{"compound": "Ca2Pd2In", "space_group": "C2/c", "system": "r2SCAN structure, axes b < c < a", "method": "LAK + Boltzmann transport with a constant relaxation time", "remark": "the same calculation in r2SCAN missed its lab check on Hall coefficients for a constant mean free path; the mean Hall coefficient's sign depends on the scattering that is assumed", "ordinary RH at 295 K (low-field limit, directional average, negative if electron-like) [×10⁻¹⁰ m³/C]": -2.99}
{"compound": "the 180° domain wall on (21-30) in wurtzite Al0.833Ga0.167N", "system": "an IDB* with a kink every 2½ cells, whose step moves those kinks, one random arrangement of 216 sites", "method": "HSE06 on r²SCAN+rVV10 geometries", "remark": "not checked against measurements", "domain wall energy [mJ/m²]": 302}